Calculated properties

SiHOC(CH3)(CHC(CH3)(O))* → SiH* + acac* on Ir(111) (acac: acetylacetonate) was studied in rev-vdW-DF2, where its breaking O-Si bond distance at the TS equals 2.42 Å, its TS imaginary mode frequency with a frozen slab (absolute value) equals 186 1/cm, its q_ads(TS), net Bader charge equals 0.52 e and its ZPE correction to the forward barrier equals -0.05 eV.

An O atom (bonded to 3 In; to 3 In and 1 Zn without the defect; 2.60 Å from the defect) at an O vacancy (charge +2; the missing O was bonded to 4 In; nearest metals In at 2.1 Å, In at 2.3 Å, In at 2.6 Å, In at 2.7 Å and Zn at 3.0 Å) in a-In-Zn-O (cation ratio In:Zn = 1:1) was studied in r2SCAN (remark: not checked against measurements; a learned potential made the glass; includes a lasting rearrangement of the glass; without the cell's charged background, about 0.2 eV higher per unit of positive charge; with the core hole its sign may differ), where its initial-state O 1s core-level shift (CLS) from the mean O binding energy in the defect-free film equals 0.23 eV and its change in the atom's initial-state O 1s binding energy on introducing the defect equals -0.01 eV.

a 4-layer stack of WSe2 in AbA BcB CaC AbA stacking (sites lettered from the bottom, anions in capitals) was studied in rev-vdW-DF2 with spin-orbit coupling (remark: not checked against measurements), where its E_VBM(K) − E_vac (top side) equals -5.085 eV, its layer 1 character of the valence-band maximum (bottom layer = 1) equals 0.00 %, its layer 2 character of the valence-band maximum (bottom layer = 1) equals 0.00 %, its layer 3 character of the valence-band maximum (bottom layer = 1) equals 1 %, its layer 4 character of the valence-band maximum (bottom layer = 1) equals 99 % and its conduction band edge at a fraction 0.56 of the path from Γ to K with respect to the vacuum level above the slab equals -4.190 eV.

Within transition-state theory with Eckart tunneling on ωB97M-V//ωB97X-D3(BJ), the silyl-transfer reaction AlF3 + SiHCl3 → Al(SiCl3)F2 + HF in the gas phase (remark: not checked against measurements) is found to have a base-10 logarithm of the high-pressure-limit probability of reaction per collision at 100 °C of -28.4, a base-10 logarithm of the high-pressure-limit probability of reaction per collision at 200 °C of -23.4, a base-10 logarithm of the high-pressure-limit probability of reaction per collision at 300 °C of -20.1 and a base-10 logarithm of the high-pressure-limit probability of reaction per collision at 400 °C of -17.8.

Within r2SCAN, F on C's site in C (space group Fd-3m) (in its lowest form at each charge) is found to have a minimum principal component of the elastic dipole tensor, charge state +1, Fermi level at the valence band maximum (positive for expansion) of 16.5 eV, an intermediate principal double-force moment of the defect (elastic dipole, positive = expansive), charge +1, Fermi level at the top of the valence band of 16.6 eV and a largest eigenvalue of the defect force-dipole tensor at charge +1, with the Fermi level at the valence band edge (positive when the defect expands the lattice) of 20.7 eV.

Mo_2 supported on hydroxylated α-Al2O3 (0001) with 15.3 bridging OH/nm² (no chemical reaction with the support) was studied in rev-vdW-DF2 (remark: the same calculation in r2SCAN+rVV10 missed its lab check; the flat form isn't level), where its energy of the heaped or upright form less the flat-lying form equals -0.20 eV.

Within LDA, wurtzite ZnO with 4.17% of the anions replaced by Se (σ = 0, Zn48O46Se2 supercell) (remark: not checked against measurements) is found to have a unit-cell dimension a of 3.216 Å and a c-axis lattice parameter of 5.199 Å.

Within optB88-vdW//rev-vdW-DF2, TiI3 on the Si/Ti-terminated C54 TiSi2(131) surface (a < b < c setting) (remark: the same calculation in rev-vdW-DF2 missed its lab check on binding energies) is found to have an adsorption Gibbs free energy ΔG_ads(T, p) at T = 200 °C and p = 10 Pa, harmonic approximation of -3.08 eV, an adsorption Gibbs free energy ΔG_ads(T, p) at T = 300 °C and p = 10 Pa, harmonic approximation of -2.79 eV and an adsorption Gibbs free energy ΔG_ads(T, p) at T = 400 °C and p = 10 Pa, harmonic approximation of -2.50 eV.